Calculated properties

BAs containing 10^18 Be atoms/cm³, grown at 900 °C and anion richness 1 (0 = anion-poor, 1 = anion-rich) was studied in VASP (PBEsol with hybrid band edges) (remark: in holes, at the solubility limit), where its log10 of the doping limit per cubic centimeter equals 19.22.
Within our DFT code (r2SCAN), SnS, doped with 10^18.82 cm⁻³ Li, grown at 350 °C with anion share 1 (remark: in holes, at the solubility limit) is found to have a log10 of the doping limit per cubic centimeter of 20.27.
WS2 containing 10^20.3 Nb atoms/cm³, grown at 1100 °C and anion richness 0.87 (0 = anion-poor, 1 = anion-rich) was studied in our DFT code (r2SCAN) (remark: in holes, at the solubility limit), where its log10 of the doping limit per cubic centimeter equals 20.87.
Within VASP (PBEsol with hybrid band edges), ZnTe, doped with 10^19.25 cm⁻³ As, grown at 1000 °C with anion share 0.35 (remark: in holes, at the solubility limit) is found to have a log10 of the doping limit per cubic centimeter of 19.44.
CdTe–20% ZnTe solid solution with 10^17.6 cm⁻³ As doping, grown at 520 °C (anion share 0.2) was studied in HSE (33% exchange) defect energies with mass action (remark: in holes, at the solubility limit), where its log10 of the doping limit per cubic centimeter equals 17.66.
CuGaSe2 grown at 950 °C (anion share 1, Cu share 1) with Be at a doping level of 10^16 cm⁻³ was studied in VASP (PBEsol) (remark: in holes, at the solubility limit), where its log10 of the doping limit per cubic centimeter equals 21.08.
B-doped diamond (C) with a dopant concentration of 10^20.05 cm⁻³, annealed at 600 °C after growth at 800 °C and a hydrogen pressure of 10^−1 bar was studied in our DFT code (r2SCAN) (remark: hydrogen from H2 or its compound with the anion, whichever gives it the lower chemical potential; in holes, at the solubility limit), where its log10 of the doping limit per cubic centimeter equals 17.08.
SnSe containing 10^18.63 Na atoms/cm³, grown at 500 °C and anion richness 1 (0 = anion-poor, 1 = anion-rich) was studied in VASP (PBEsol with hybrid band edges) (remark: in holes, at the solubility limit), where its log10 of the doping limit per cubic centimeter equals 20.05.
Within VASP (PBEsol with hybrid band edges), GaSb with 40% AlSb, doped with 10^19.1 cm⁻³ Zn, grown at 520 °C with anion share 0.5 and 10^−3 bar of hydrogen, annealed at 350 °C (remark: in holes, at the solubility limit) is found to have a log10 of the doping limit per cubic centimeter of 19.78.
a crystal of Cu2O grown under hydrogen at 10^0 bar, anion share 1 and a temperature of 700 °C, with nitrogen doping of 10^18 per cm³ was studied in our DFT code (r2SCAN) (remark: hydrogen from H2 or its compound with the anion, whichever gives it the lower chemical potential; in holes, at the solubility limit), where its log10 of the doping limit per cubic centimeter equals 19.39.
675 °C-annealed MoS2 with a WS2 content of 30% and tantalum doping of 10^20.7 cm⁻³ (growth conditions: 1100 °C, anion share 1, 10^−4 bar hydrogen) was studied in our DFT code (r2SCAN) (remark: hydrogen from H2 or its compound with the anion, whichever gives it the lower chemical potential; in holes, at the solubility limit), where its log10 of the doping limit per cubic centimeter equals 20.63.
Within HSE (33% exact exchange) defect energies in mass action, CdTe containing 10^17.6 As atoms/cm³, grown at 500 °C and anion richness 0.1 (0 = anion-poor, 1 = anion-rich) (remark: in holes, at the solubility limit) is found to have a log10 of the doping limit per cubic centimeter of 17.10.
AlSb containing 10^18.5 Si atoms/cm³, grown at 525 °C and anion richness 0.2 (0 = anion-poor, 1 = anion-rich) was studied in VASP (PBEsol) (remark: in holes, at the solubility limit), where its log10 of the doping limit per cubic centimeter equals 18.90.
GaAs–25% AlAs solid solution with 10^18.65 cm⁻³ Cd doping, grown at 400 °C (anion share 0.39) was studied in VASP (PBEsol) (remark: in holes, at the solubility limit), where its log10 of the doping limit per cubic centimeter equals 17.30.
Within our DFT code (r2SCAN), SiC (polytype 4H, dopant Al, dopant concentration 10^19.5/cm³, growth temp. 1200 °C, anion share 1) (remark: in holes, at the solubility limit) is found to have a log10 of the doping limit per cubic centimeter of 18.59.
Within HSE (25% exact exchange in Si, 33% in Ge) defect energies with mass action, Ge, doped with 10^20.01 cm⁻³ Ga, grown at 840 °C (remark: in holes, at the solubility limit) is found to have a log10 of the doping limit per cubic centimeter of 20.67.
Within HSE (33% exact exchange) defect energies in mass action, ZnTe containing 10^17 P atoms/cm³, grown at 700 °C and anion richness 0.5 (0 = anion-poor, 1 = anion-rich) (remark: in holes, at the solubility limit) is found to have a log10 of the doping limit per cubic centimeter of 18.40.
Within VASP (PBEsol with hybrid band edges), tantalum-doped WS2 containing 5 mol% WSe2, with a dopant concentration of 10^19 cm⁻³, after growth in 10^0 bar of hydrogen at 525 °C and anion share 0.6 (remark: hydrogen from H2 or its compound with the anion, whichever gives it the lower chemical potential; in holes, at the solubility limit) is found to have a log10 of the doping limit per cubic centimeter of 19.47.
AlSb containing 10^18.7 Zn atoms/cm³, grown at 680 °C and anion richness 0.5 (0 = anion-poor, 1 = anion-rich) was studied in HSE (33% exact exchange) defect energies in mass action (remark: in holes, at the solubility limit), where its log10 of the doping limit per cubic centimeter equals 19.80.
GaAs containing 10^19.3 Be atoms/cm³, grown at 750 °C and anion richness 0.6 (0 = anion-poor, 1 = anion-rich) was studied in HSE (33% exact exchange) defect energies in mass action (remark: in holes, at the solubility limit), where its log10 of the doping limit per cubic centimeter equals 19.86.
GaP containing 10^17.24 Zn atoms/cm³, grown at 710 °C and anion richness 0.5 (0 = anion-poor, 1 = anion-rich) was studied in VASP (PBEsol with hybrid band edges) (remark: in holes, at the solubility limit), where its log10 of the doping limit per cubic centimeter equals 18.79.
SnO containing 10^17.5 K atoms/cm³, grown at 400 °C and anion richness 1 (0 = anion-poor, 1 = anion-rich) was studied in VASP (PBEsol with hybrid band edges) (remark: in holes, at the solubility limit), where its log10 of the doping limit per cubic centimeter equals 17.16.
Within our DFT code (r2SCAN), CdTe, doped with 10^18.3 cm⁻³ P, grown at 1000 °C with anion share 0.2 (remark: in holes, at the solubility limit) is found to have a log10 of the doping limit per cubic centimeter of 19.91.
Within VASP (PBEsol with hybrid band edges), GaAs containing 10^19.2 Zn atoms/cm³, grown at 800 °C and anion richness 0.94 (0 = anion-poor, 1 = anion-rich) (remark: in holes, at the solubility limit) is found to have a log10 of the doping limit per cubic centimeter of 19.93.